p(2×2)-reconstructed Si(100) slab (initially adsorbate-free, tilted dimers) with F added at a surface density of 6.8 nm⁻², recoil ejection of SiF from the surface, single 8.498 eV recoil event, entire SiF fragment knocked perpendicularly away from the surface, initially held by 3 Si–Si bonds with its Si atom 1.51 Å lower than the highest atom, lateral cell area 1.18 nm², 0 K
functional: r2SCAN molecular dynamics
gain in potential energy (at 102.99 fs): 6.50 eV
gain in potential energy (at 125.84 fs): 6.68 eV